First-principles data

Task: estimate the PBEsol+DMFT result for neutral N at an interstitial site in Mn$_{4}$GeS$_{8}$ [R$\bar{3}$m, no. 166] (supercell of 26 atoms).
Answer: largest lasting magnetic moment of any d shell in the paramagnetic regime 3.883 μB and largest instantaneous d-shell magnetic moment 4.008 μB

Task: estimate the hybrid DFT (HSE06) result for the (10-10) surface of MnCu4In [P63mc] (12.7 Å film) (remark: doubtful: the result may have an error that comes from the set-up or the analysis).
Answer: maximum site-projected spin moment 4.475 μB